Calculated properties

VSnPtSe₆ (Cm) by PBEsol → magnetization M 0.14 μ_B/atom